Simulation summary

Mn_Al at the 180° (10-10) domain wall in wurtzite AlN, IDB* zigzag inversion boundary, net charge -1 on the defect, defect density on the wall 1 per 93 Å²; r2SCAN on r2SCAN+rVV10 geometries (remark: not checked against measurements; uncorrected for its images' field, which can attract the wall); binding energy to the wall (positive if they attract): 0.041 eV; size of its energy difference between the two domains: 0.000 eV
rhombohedral LaAlO₃, La vacancy defect (Vac_La), most stable geometry for each charge state; HSEsol (remark: not checked against measurements); transition level above valence band (-1/-2): 0.59 eV
intermediate in the gas-phase ligand-exchange reaction MoBr₄ + Al(CH₃)₂Cl → MoBr₃Cl + Al(CH₃)₂Br, triplet spin state, new bonds formed and old bonds not yet broken; PW6B95-D3(BJ)//ωB97X-D3(BJ) (remark: not checked against measurements); enthalpy at 298 K relative to the separated reactants: -75.4 kJ/mol
TiN (Fm-3m), freestanding (100) thin film (t = 0.85 nm), 4-layer slab; DFT-r2SCAN; density of states at the Fermi level: 0.586 states/(eV atom)
H2O2 adsorbed on bare amorphous InGaZnO4, coverage 0.86 per nm², intact; r2SCAN+rVV10 (remark: not checked against measurements; one small patch, and a learned potential made the glass; at best metastable, as a reacted form is lower in r2SCAN+rVV10); adsorption energy (negative if bound): -1.45 eV
bare monoclinic HfO2(001), surface Hf atom (bonded to 4 O and 2 H; 0.9 Å below the adsorbate-free surface's top heavy atom) beside reacted SiH4 (split into SiH3 (on Hf and O) and H (on Hf)), coverage 0.95 per nm²; r2SCAN on r2SCAN+rVV10 geometries (remark: the surface is metastable, as it has a lower form; other products may be lower); Bader charge of Hf (ground state): 2.46 e; Bader charge of Hf (with the core hole, counting its charge): 2.54 e
amorphous Ga-Zn-O with Ga:Zn = 1:1, O atom (bonded to 2 Ga and 1 Zn at 1.86 to 1.98 Å), undefected host, quenched structure no. 1; r2SCAN with semicore states (remark: such values missed their lab check; a learned potential made the glass); quadrupole coupling C_Q of ¹⁷O: 5.07 MHz
single Pt atom on free-standing monolayer 1H-MoTe₂ with one Te of the top layer substituted by O, as adsorbed, incident from above, supercell with 63 atoms in the sheet; HSE06+rVV10 on r2SCAN+rVV10 geometries; highest filled level relative to the vacuum (on the atom's side): -5.22 eV; lowest empty level relative to the vacuum (on the atom's side): -4.05 eV
amorphous In-Ga-Zn oxide (In:Ga:Zn = 1:1:2), O atom (bonded to 1 In and 3 Zn; 3.24 Å from the defect) at interstitial H (charge +1; as a hydroxyl; nearest metals Zn at 2.2 Å, Zn at 2.5 Å, Zn at 2.5 Å, In at 2.7 Å and Zn at 3.1 Å); DFT-r2SCAN (remark: such values missed their lab check; a learned potential made the glass); quadrupole coupling C_Q of ¹⁷O: 0.93 MHz; field-gradient asymmetry η: 0.87
2×1-reconstructed (100) face of silicon with each row consisting of identically oriented NH₂–Si–Si–H dimers, band of the symmetric N-H stretch of NH2 bonded to Si (one mode per cell) at the reacting site after the step N-H* + SiMe3(NMe2) → N-SiMe3* + HNMe2, in-plane cell area of 1.2 nm²; r2SCAN+rVV10 (remark: not checked against measurements; this method's intensities are noisy on Si and Ge, and weak ones by twofold or more; the product may have lower forms); infrared intensity (per cell, field normal to the surface): 0.2 km/mol
RuSi (Pm-3m); DFT-r2SCAN (remark: not checked against measurements); bulk ballistic conductance per area at 300 K (along [110]): 0.431 ×10¹⁵ S/m²
bimolecular oxidative-addition reaction between Ni(CO)₃(g) and HI(g) producing NiHI(CO)₃(g); PW6B95-D3(BJ)//ωB97X-D3(BJ) (remark: the same calculation in ωB97M-V missed its lab check on activation energies; one step's saddle wasn't found in DFT); transition-state enthalpy at 298 K (relative to the separated reactants, singlet path, step 2 of 2): 10.6 kJ/mol